Computed values

[r2SCAN] rutile TiO2 (P42/mnm), Nb on Ti's site next to a vacancy of O (remark: sensitive to the host's soft mode; Nb_Ti–v_O(+3) may not be converged): lowest energy found relative to the nearest-neighbour configuration for defects 3.49 Å apart in charge state +3 = -0.37 eV, lowest energy found relative to the nearest-neighbour configuration for defects 3.56 Å apart in charge state +3 = -0.21 eV, lowest energy found relative to the nearest-neighbour configuration for defects 4.08 Å apart in charge state +3 = -0.26 eV, lowest energy found relative to the nearest-neighbour configuration for defects 4.52 Å apart in charge state +3 = -0.37 eV, lowest energy found relative to the nearest-neighbour configuration for defects 4.57 Å apart in charge state +3 = -0.30 eV
[r2SCAN] CsMgH3 (R-3m), (10-11) surface, ending in CsH over Cs and, on the other side, ending in Cs over H: averaged surface energy E_surf = 0.27 J/m2, mean surface stress (f_xx + f_yy)/2 (tension positive) = 0.1 N/m
[r2SCAN] 4H-SiC, C_Si-P_Si: E_bind (energy released on pairing) for C_Si⁰ + P_Si⁺¹ -> (C_Si-P_Si)⁺¹ = 0.00 eV
[r2SCAN] Ba2CaCu2HgO6 (P4/mmm), (103) surface, ending in half a plane of CaHg over CuO: surface energy = 0.9 J/m2
[PBE0] α-Al₂O₃ (#167), Si_Al-Zn_Al (remark: some electrons of Si_Al–Zn_Al(-4) may be the host's own; Si_Al–Zn_Al(-4) may not be converged; some electrons of Si_Al(-3) may be the host's own): E_bind (energy released on pairing) for Si_Al⁻³ + Zn_Al⁻¹ -> (Si_Al-Zn_Al)⁻⁴ = -0.60 eV
[r2SCAN] baddeleyite-type HfO₂, Ba_Hf-Sc_Hf (remark: the host may rearrange around Ba_Hf–Sc_Hf(-1)): metastable (−2/−1) double acceptor level above the valence band = 1.19 eV
[r²SCAN+rVV10 with HSE06 band edges] MgHgCd₂S₄ (#121), Li_Mg: (−1/+1) transition level above the valence band = 0.62 eV, (−1/+1) transition level below the conduction band = 1.59 eV
[r²SCAN+rVV10] Cs2ReO3Cl3 (Pnma), (001) surface, ending in CsOCl2 over Cs: direction-averaged surface stress (tensile positive) = 0.0 N/m